Task: estimate the PBEsol result for a Ga_{Zn} center (site 1 of 2) in orthorhombic zinc telluride (ZnTe) (Pmmn) (site fraction 1/12).
Answer: energy of substitution 0.93 eV

Q: What does PBEsol give for a substitutional vanadium impurity at the Cu site in rhombohedral beta-CuCNS (dopant: V, 6.25%)?
A: The net magnetic moment of the simulation cell (spin only) is 4 μ_B and the maximum local spin moment is 2.153 μ_B.

Task: estimate the r²SCAN+SOC result for a neutral V_{Y} center in trigonal Mg3Y3PtCuAl (P3) (27-atom cell, chemical potentials of the pure elements) (remark: doubtful: it includes the strain energy of another functional's geometry).
Answer: ΔEf 3.09 eV

Q: What does PBEsol give for tetragonal Ta4NbIr5 (P4/mmm)?
A: The mean atomic volume is 15.6 Å³/atom.

Q: What does HSE06 give for Lu substituting for Hf in Hf2Si (I4/mcm) (1 in 16)?
A: The density of states within about 0.4 eV of the Fermi energy is 0.353 states/eV per atom.

Q: What does HSE06+D3(BJ) give for a sheet of GdSI (Pmmn) (1 layer)?
A: The total magnetic moment per atom is 2.33 μB per atom.

Q: What does HSE12s give for a 2D form of monoclinic SnTeS4 (P2/m) (N = 4 layers)?
A: The calculated minimum direct energy gap is 1.547 eV.

Task: estimate the rVV10 result for a Sb_{S} center (site 5 of 8) in trigonal Sn3Pt2S8Se2 (P3m1) (site fraction 1/24).
Answer: calculated energy separation between the highest filled and lowest empty states 0.000 eV

Q: What does PBEsol give for the (100) surface of NiSn4 (P4/nbm) (9.4 Å film)?
A: The density of states within about 0.2 eV of the Fermi energy is 0.471 states/eV per atom.

Task: estimate the SevenNet-0 (machine-learned potential) result for a neutral Ir vacancy (site 3 of 3) in Ir5Rh3 (Cmmm) (32-atom cell, Ir-rich).
Answer: ΔEf 1.51 eV

Task: estimate the r2SCAN result for orthorhombic ScCu2AlGa2 (Cccm).
Answer: average nearest-neighbor distance around Ga (CN = 8) 2.537 Å

Task: estimate the TPSS result for rhombohedral CdHgO2 (11-20) (R-3m) (thickness t = 5.2 Å).
Answer: calculated VBM–CBM gap 1.15 eV